Computed values

[RPBE] near-interface V_O, monoclinic HfO2(001) on amorphous SiO2, 6.0 Å into the amorphous SiO2 from interface 1, total charge 0, reaction: Si-Si + a free H atom → Si• + H-Si, or a bridge of H (remark: one path at one site in one model; not checked against measurements): energy of the initial state relative to the neutral site alone and a free H atom = 0.14 eV, energy of the transition state relative to the neutral site alone and a free H atom = 0.28 eV, energy of the final state relative to the neutral site alone and a free H atom = -0.64 eV
[LC-ωPBE] V_O defect in the interface region of a-SiO2 on a-InGaZnO4, 5.9 Å into the amorphous SiO2 from interface 2, total charge 0, reaction: Si-Si + a free H atom → Si• + H-Si, or a bridge of H (remark: one path at one site in one model; not checked against measurements): energy of the initial state relative to the neutral site alone and a free H atom = 0.04 eV, energy of the transition state relative to the neutral site alone and a free H atom = 0.13 eV
[HSE06] an O vacancy near the interface of orthorhombic Hf0.5Zr0.5O2(100) on amorphous SiO2, 5.0 Å into the amorphous SiO2 from interface 1, total charge 0, reaction: Si-Si + a free H atom → Si• + H-Si, or a bridge of H (remark: one path at one site in one model; may include a change elsewhere in the stack; not checked against measurements): energy of the initial state relative to the neutral site alone and a free H atom = 0.03 eV, energy of the transition state relative to the neutral site alone and a free H atom = 0.08 eV, energy of the final state relative to the neutral site alone and a free H atom = -1.33 eV
[HSE06] Si4O5N2/Si(001) interface with a nearby oxygen vacancy, 4.7 Å into the amorphous Si4O5N2 from interface 1, total charge 0, reaction: among the atoms of Si-Si + a free H atom, a step that forms Si-H (remark: one path at one site in one model; the start was held apart, and is no minimum; not checked against measurements): energy of the initial state relative to the neutral site alone and a free H atom = 0.06 eV